## Ti2CuB2 in #65
GGA-PBEsol results
Debye temperature ΘD from the average sound velocity: 771.5 K

## Zr2O in #164
r²SCAN results
Debye temperature ΘD from the average sound velocity: 494.8 K

## TiGe3C4 in P3m1
GFN1-xTB (tight binding) results
Debye temperature ΘD from the average sound velocity: 562.4 K

## Co2CuAl3 in C2/m
MACE-MPA-0 (machine-learned potential) results
Debye temperature ΘD from the average sound velocity: 536.2 K

## NbWMo2 in #123
HSE results
Debye temperature ΘD from the average sound velocity: 418.9 K

## NiAsSe in #31
SevenNet-0 (machine-learned potential) results
Debye temperature ΘD from the average sound velocity: 223.2 K

## Ag2GaAlO4 in #58
GGA-PBEsol results
Debye temperature ΘD from the average sound velocity: 426.4 K

## HfSi5C6 in #146
GGA-PBEsol results
Debye temperature ΘD from the average sound velocity: 749.0 K

## TaVC2 in #59
r²SCAN results
Debye temperature ΘD from the average sound velocity: 695.1 K

## ordered Mg0.5Zn0.5Se in #160
GAM results
Debye temperature ΘD from the average sound velocity: 253.9 K

## CdBe4S2Se3 in R3m
GGA-PBEsol results
Debye temperature ΘD from the average sound velocity: 399.8 K

## CaO2 in Immm
GGA-PBEsol results
Debye temperature ΘD from the average sound velocity: 529.4 K

## Si4GeSn3 in R3
GGA-PBEsol results
Debye temperature ΘD from the average sound velocity: 292.4 K

## SrSWO6 in #143
GGA-PBEsol results
Debye temperature ΘD from the average sound velocity: 271.8 K

## Hg2SiS4 in #121
GGA-PBEsol results
Debye temperature ΘD from the average sound velocity: 189.4 K

## CdVAlO4 in #74
CHGNet 0.3.0 (machine-learned potential) results
Debye temperature ΘD from the average sound velocity: 392.5 K

## LiTaO2 in P63/mmc
GGA-PBEsol results
Debye temperature ΘD from the average sound velocity: 538.2 K

## Ba2CaB2Se6 in #12
SevenNet-l3i5+D3(BJ) (machine-learned potential) results
Debye temperature ΘD from the average sound velocity: 184.6 K

## LaAgAu3In in #160
MACE-MPA-0 (machine-learned potential) results
Debye temperature ΘD from the average sound velocity: 134.5 K

## CuAu4Sn in C2/m
GGA-PBEsol results
Debye temperature ΘD from the average sound velocity: 150.7 K

## CsRbAlInO4 in P2/m
GGA-PBEsol results
Debye temperature ΘD from the average sound velocity: 388.5 K

## ZnH2CdO2Cl2 in #156
GGA-PBEsol results
Debye temperature ΘD from the average sound velocity: 228.1 K

## CsLuO2 in #166
GGA-PBEsol results
Debye temperature ΘD from the average sound velocity: 323.4 K

## Zn2HfSiO6 in #146
GGA-PBEsol results
Debye temperature ΘD from the average sound velocity: 590.9 K